Simulation summary

[PBEsol ΔSCF on r2SCAN+rVV10 geometries] adsorbate-free W (110) facet, Ti atom (in C6H18N3Ti; bonded to 3 N, and to 2 W of the surface) of the adsorbed product of the step Ti(NMe2)4 → Ti(NMe2)3* + NMe2*, coverage 0.88 per nm² (remark: not checked against measurements; the product may have lower forms; less sure for a transition metal in a compound): core-level Ti 2p3/2 binding-energy shift (relative to Ti bonded to 4 N in gaseous Ti(NMe2)4, after adding the adsorbate-free surface's work function) = -1.14 eV
[HSE06] cubic In2O3, Pt at the In position, in its lowest form at each charge (remark: not checked against measurements): ΔE_f (q = +1, E_F = E_VBM) at a hydrostatic volume change ΔV/V_0 = -1.5% = -92 meV, ΔE_f (q = +1, E_F = E_VBM) at a hydrostatic volume change ΔV/V_0 = +1.5% = 89 meV, strain-induced change in formation energy of the defect in charge state +1 with the Fermi level at the valence band maximum, most favourable orientation, (001) biaxial strain of -2% = -88 meV, strain-induced change in formation energy of the defect in charge state +1 with the Fermi level at the valence band maximum, most favourable orientation, (001) biaxial strain of +2% = 155 meV, change in defect formation energy at -1% strain under uniaxial stress along [110] for charge state +1, most favorable orientation, Fermi level at the VBM = -17 meV, change in defect formation energy at +1% strain under uniaxial stress along [110] for charge state +1, most favorable orientation, Fermi level at the VBM = 20 meV
[optB88-vdW//rev-vdW-DF2] dissociation of adsorbed SiH2OC(CH3)(CHC(CH3)(O)) into adsorbed SiHOC(CH3)(CHC(CH3)(O)) and an adsorbed H atom on the Si-terminated (111) surface of NiSi2 (remark: the same calculation in rev-vdW-DF2 missed its lab check): reaction barrier measured from the adsorbed reactant = 0.60 eV
[transition-state theory on rev-vdW-DF2//r2SCAN+rVV10] bare (0001) face of ruthenium, reaction [C5H14NSi]* + Ru(EtCp)(dmpd) → dmpd* + [C5H14NSi]Ru(EtCp)* (Ru(EtCp)(dmpd) = (2,4-dimethylpentadienyl)(ethylcyclopentadienyl)ruthenium) at a full inhibitor layer of (dimethylamino)trimethylsilane (bound by SiMe3(NMe2) → SiC5H14N* + ½ H2; 1.9 per nm²), 1.57 nm² cell, gas at 10 Pa (remark: not checked against measurements; from a constrained structure, not a true saddle; the final products' energy is unknown; with estimated vibrations): log10 of the net rate per site in s⁻¹ at 150 °C, ignoring competing reactions = -49.2, log10 of the net rate per site in s⁻¹ at 250 °C, ignoring competing reactions = -40.0, log10 of the net rate per site in s⁻¹ at 350 °C, ignoring competing reactions = -33.7
[ωB97M-V//ωB97X-D3(BJ)] gas-phase dissociative ionization e⁻ + IrCp(C4H6) → Ir(C4H6)⁺ + Cp + 2 e⁻, ligand: butadiene (remark: not checked against measurements): thermochemical threshold at 0 K = 11.74 eV
[r2SCAN+rVV10] Lu-Nb co-doped m-HfO2 (P21/c), 6.25 cat% Lu and 6.25 cat% Nb, stress-free, one quasi-random Hf28Lu2Nb2O64 cell: tr(ε^S)/3 (static, relative) = 18.2, smallest principal component of the clamped static dielectric tensor = 14.7, intermediate principal low-frequency dielectric constant at constant strain, ionic plus electronic = 19.1, highest principal component of the static clamped-strain permittivity = 20.7
[optB88-vdW//r2SCAN+rVV10] bare (110) face of molybdenum, reaction Ru(EtCp)(NC4H4) → Ru(EtCp)* + NC4H4* (Ru(EtCp)(NC4H4) = (ethylcyclopentadienyl)(pyrrolyl)ruthenium), 1.12 nm² cell (remark: r2SCAN+rVV10 missed its lab check on barriers; a higher saddle may lie on the way): E_TS relative to the separated reactants = -3.89 eV
[PBE0-D3(BJ)//ωB97X-D3(BJ)] the gas-phase dissociative electron attachment e⁻ + TaF4(SMe) → TaF3(SMe)⁻ + F (remark: not checked against measurements): thermochemical threshold at 0 K = 4.48 eV
[B2GP-PLYP-D3(BJ)//ωB97X-D3(BJ)] the gas-phase dissociative electron attachment e⁻ + 1-C6H12 → CH3CH2CHCH2CHCH2⁻ + H, parent molecule: 1-hexene (remark: not checked against measurements): thermochemical threshold at 0 K = 4.02 eV
[r2SCAN-D4/SMD//B3LYP-D4] aqueous cleavage of the Hf-O bond of Hf(OH)3-OZr(OH)3 (a cluster model of doped or mixed HfO2) by HCl, 3 further explicit waters, etchant at 1 mol/L, its parts already together, a path on which the metal first binds the new group (remark: this method missed its lab check; includes the metal's uptake of water; the metal may hold too few waters; forms with a further bridge, which can be much lower, were left out): ΔG_RC relative to isolated reactants (T = 25 °C) = -98.2 kJ/mol, Gibbs free energy of the first transition state (Hf-Cl bond formation) relative to the separated reactants at 25 °C = -74.5 kJ/mol, ΔG(INT) relative to isolated reactants (bond unbroken, new metal-bound group other than H₂O, T = 25 °C) = -118.3 kJ/mol, ΔG(isolated reactants → transition state 2) for cleavage of the Hf–O bond at 25 °C = -48.1 kJ/mol, ΔG of the product complex vs. separated reactants (25 °C) = -89.1 kJ/mol
[r2SCAN+rVV10] vacuum-separated ZrO2 (011) slab containing 8 cation planes and constructed from the non-centrosymmetric orthorhombic structure (space group Pca2_1), polar axis c, with 2 H2O taken up on each face and 1 × (H⁺ taken off on the positive face and H⁺ added on the negative face) per 38 Å² cell (remark: not checked against measurements; rough, as the bare film leaves this phase): E_ads(H2O) per cell vs. the bare slab (negative = favourable) = -5.565 eV
[LAK on r2SCAN geometries] a-In–Ga–Zn–O with cation ratio In:Ga:Zn = 2:3:1, In atom (neighbours O at 2.10, 2.14, 2.14, 2.19, 2.24 and 2.47 Å; nearest metal Zn at 3.01 Å; 4.21 Å from the defect) at an O vacancy (charge +1; the missing O was bonded to 1 In, 1 Ga and 1 Zn; nearest metals In at 1.9 Å, Zn at 2.3 Å, Ga at 2.6 Å, In at 3.0 Å and In at 3.2 Å) (remark: not checked against measurements; a learned potential made the glass; the isotropic part lacks core polarization; this form is never the stable one in HSE06): ¹¹⁵In hyperfine tensor average (A_xx + A_yy + A_zz)/3 = 59.0 MHz, ¹¹⁵In hyperfine coupling tensor principal component (smallest in magnitude) = 58.3 MHz, intermediate-magnitude principal value of the ¹¹⁵In hyperfine tensor = 58.7 MHz, A_max(¹¹⁵In) (hyperfine principal value of largest magnitude) = 59.9 MHz
[PBEsol + harmonic transition-state theory on rescaled r2SCAN geometries and vibrations] cubic Ir in Fm-3m, C_i migration (remark: the same calculation in r2SCAN missed its lab check on diffusivities): log10 of the diffusion coefficient in m²/s at 100 °C = -29.1, log10 of the diffusion coefficient in m²/s at 400 °C = -18.9, log10 of the diffusion coefficient in m²/s at 800 °C = -14.1, apparent activation energy of the diffusion coefficient at 400 °C = 1.70 eV, base-10 logarithm of the Arrhenius prefactor for diffusion in m²/s at 400 °C = -6.2
[scalar-relativistic MP2] isolated Si⁰–Ru⁰ atom pair, lowest electronic state found, relative to the separate atoms (remark: not checked against measurements): V(r = 0.2 Å) = 11121.3 eV, V(r = 0.25 Å) = 6810.9 eV, V(r = 0.3 Å) = 4466.5 eV, V(r = 0.35 Å) = 3105.8 eV, V(r = 0.4 Å) = 2222.1 eV, V(r = 0.45 Å) = 1589.1 eV
[ωB97M-V//r2SCAN+rVV10] hydroxylated monoclinic HfO2(001) with 7.6×10¹⁴ cm⁻² bridging OH groups, reaction O-H* + (O)2Hf(NEtMe)2* → (O)3Hf(NEtMe)* + HNEtMe (later ligand exchange; following O-H* + Hf(NEtMe)4 → O-Hf(NEtMe)3* + HNEtMe and then O-H* + O-Hf(NEtMe)3* → (O)2Hf(NEtMe)2* + HNEtMe; the grafted Hf is bonded to three O of the surface), 1.06 nm² cell (remark: r2SCAN+rVV10 missed its lab check on barriers; may be largely strain): barrier height = 0.99 eV, barrier for the back reaction of the adsorbed products = 1.31 eV, overall energy barrier including desorption (largest rise from any state to a later one) = 1.36 eV
[r2SCAN+rVV10] polar orthorhombic (Pca21) Hf0.75Zr0.25O2 with Sr on 6.25% of the cation sites and compensating vacancies on 3.12% of the O sites, stress-free, one quasi-random Hf23Zr7Sr2O62 cell, single domain, axis 1 the long one and 3 along the polarization as counted from fluorite (remark: not checked against measurements): d33 = -2.6 pm/V, d31 = -1.3 pm/V, d32 = -3.6 pm/V, d15 = -3.2 pm/V, d24 = 5.5 pm/V, piezoelectric strain coefficient d33,f of a laterally clamped film, along c = -4.14 pm/V
[optB86b-vdW] an antiparallel bilayer of HfS2 in AbC CbA stacking, at +4% biaxial strain, sites lettered from the bottom, anions in capitals (remark: not checked against measurements; sensitive to the choice of valence shells): total energy relative to the AbC AcB stacking = 63.93 meV per unit cell, vertical separation between the closest atomic planes of neighboring layers = 3.536 Å
[PBEsol] PbTiO3 perovskite, (001) film at 0% biaxial strain, space group Amm2, pseudocubic axes a ≤ b, single domain at 0 K and fixed strain (remark: the same calculation in r2SCAN+rVV10 missed its lab check; the cell is polar, so this may be a frozen ferroelectric's response): large-signal out-of-plane permittivity over ±1 MV/cm = 267, out-of-plane induced polarization at 1 MV/cm = 23.53 μC/cm2, out-of-plane W_st at 1 MV/cm = 10.57 J/cm³
[HSE06 on r2SCAN geometries] a-In–Ga–Zn–O with cation ratio In:Ga:Zn = 1:1:2, Zn atom (bonded to 4 O; 1.94 Å from the defect) at an O vacancy (charge +2; the missing O was bonded to 2 Ga and 1 Zn; nearest metals Ga at 1.7 Å, Zn at 1.9 Å, Ga at 1.9 Å, Zn at 3.3 Å and In at 3.3 Å) (remark: such values missed their lab check; a learned potential made the glass; the structure isn't a minimum in HSE06; includes a lasting rearrangement of the glass): ⁶⁷Zn NQCC (C_Q) = -16.4 MHz
[r2SCAN+rVV10] bare C54-phase TiSi2(001), surface Ti atom (bonded to 7 Si, and to N of the adsorbate; level with the adsorbate-free surface's top heavy atom) beside intact adsorbed aniline, coverage 0.64 per nm² (remark: the thin slab distorts; the surface is metastable, as it has a lower form; a bond of the surface opens): smallest bonded Ti–Si distance = 2.54 Å, largest bond length d(Ti–Si) = 2.90 Å, Ti(surface)-N(adsorbate) bond distance = 2.30 Å
[rev-vdW-DF2] dissociation of cyclo[CH(O)CH2CH2CHCHCH2CH2CH]* into COD* and O* on the Rh(111) surface, cod: 1,5-cyclooctadiene (remark: not checked against measurements): reaction energy for separately adsorbed reactants and products = -0.59 eV
[r2SCAN ΔSCF on r2SCAN+rVV10 geometries] TiN(111) covered by 2/3 ML O + 1/3 ML OH, both on the N sites that continue the bulk lattice, Mo atom (in C8H27MoN4; bonded to 4 N, and to O of the surface) of reacted Mo(NMe2)4 (turned into C8H27MoN4 (with H3 from the slab, on O)), coverage 1.08 per nm² (remark: its lab check passed, but had no case like this; an idealized termination; its calibration, in a metal, may not carry over; other products may be lower; less sure for a transition metal in a compound): Fermi-referenced Mo 3d5/2 XPS binding energy calibrated to a single measured peak = 227.70 eV
[rev-vdW-DF2//PBE0-D3(BJ)] gas-phase reaction Al(N(CH3)2)2F → Al(N(CH3)2)F + N(CH3)2 (remark: not checked against measurements): reaction enthalpy Δ_rH at T = 298 K = 353.1 kJ/mol
[HSE06 on r2SCAN geometries] a-In–Ga–Zn–O with cation ratio In:Ga:Zn = 10:1:1, O atom (bonded to 3 In and 1 Zn; 3.37 Å from the defect) at an O vacancy (charge +2; the missing O was bonded to 3 In and 1 Zn; nearest metals In at 2.5 Å, In at 2.5 Å, In at 2.6 Å, Zn at 2.7 Å and In at 3.3 Å) (remark: such values missed their lab check; a learned potential made the glass): ¹⁷O C_Q = -1.93 MHz
[r2SCAN on r2SCAN+rVV10 geometries] Fe in place of Ti paired with a vacancy of O at the head-to-tail 90° domain wall on (101) in tetragonal PbTiO3, charge +1, defect at (0.5, 0.5, 0.5) and (0.5, 0, 0.5) of the non-polar parent's cell, one defect per 89 Å² of wall (remark: not checked against measurements; a lower bound): activation energy for motion of an equal area of pristine domain wall = 0.047 eV
[r2SCAN] Si, C-H pair (C_i–H_i), charge -1, C1 symmetry, local vibrational mode: the 3rd highest of 6, a bend or wag of H across its bond to C: harmonic isotopic shift Δν relative to ¹²C on ¹³C labeling of the defect's C atom = -2.0 cm⁻¹
[LAK on r2SCAN geometries] a-In–Ga–Zn–O with cation ratio In:Ga:Zn = 1:3:2, O atom (bonded to 1 In, 1 Ga and 2 Zn; 3.57 Å from the defect) at interstitial H (charge -1; as a hydroxyl; nearest metals Zn at 2.4 Å, In at 2.7 Å, In at 2.8 Å, Ga at 2.8 Å and Ga at 3.0 Å) (remark: such values missed their lab check; a learned potential made the glass; it may ionize in a larger cell; metals trap two of the electrons, and in HSE06 such forms are almost never as stable as charge +1; the sign means little, as η is near 1): ¹⁷O C_Q = -2.20 MHz
[ωB97M-V//r2SCAN+rVV10] unmodified α-Al2O3(0001) surface, reaction Al* + CH3SH(g) → Al(SCH3)* + H* (on O) at a top Al atom (originally bonded to 3 O), 1.37 nm² cell (remark: not checked against measurements): reaction energy of the ligand's uptake = -1.52 eV
[binary-encounter-Bethe (BEB) theory on Hartree-Fock orbitals with an ωB97M-V threshold] gaseous SiCl2(NiPr2), name: dichloro(diisopropylamido)silicon (remark: not checked against measurements): k_iz (Maxwellian, T_e = 2 eV) = 6.2e-16 m³/s, k_iz (Maxwellian, T_e = 3 eV) = 4.6e-15 m³/s, k_iz (Maxwellian, T_e = 5 eV) = 3.1e-14 m³/s, k_iz (Maxwellian, T_e = 10 eV) = 1.7e-13 m³/s
[a collision-limit estimate on r2SCAN-D4//PBE0-D3(BJ)] the gas-phase reaction Ta(NEt)(OEt)3 → Ta(NEt)(OEt)2 + OEt (remark: not checked against measurements): log10 of the upper limit to the high-pressure-limit rate constant (s⁻¹) at 200 °C = -29.1, log10 of the upper limit to the high-pressure-limit rate constant (s⁻¹) at 300 °C = -20.4, log10 of the upper limit to the high-pressure-limit rate constant (s⁻¹) at 400 °C = -14.2
[ωB97M-V//ωB97X-D3(BJ)] ion-pair production in the gas phase (e + Y(SiH3)Cl2 → Y(SiH3)Cl⁺ + Cl⁻ + e) (remark: not checked against measurements): thermochemical threshold at 0 K = 8.16 eV
[ωB97M-V//PBE0-D3(BJ)] gas-phase reaction Zr(OtBu)4 + HF → ZrF(OtBu)3 + tBuOH (remark: not checked against measurements): reaction enthalpy ΔH_r at T = 298 K = -44.3 kJ/mol, Gibbs energy change on reaction at 298 K and 1 bar = -47 kJ/mol, Gibbs energy change on reaction at 500 K and 1 bar = -52 kJ/mol, Gibbs energy change on reaction at 700 K and 1 bar = -56 kJ/mol